We ran BLYP on Ta substituting for W in W2Mo [I4/mmm] (1 in 18) and found that its density of states within about 0.4 eV of the Fermi level is 0.550 states/eV per atom.

When the point defect Hf_Ti in TiNiSi₂ [#31] (25% Hf-doped) is calculated with LDA (VWN), the density of states within about 0.4 eV of the Fermi level is 0.393 states/eV per atom.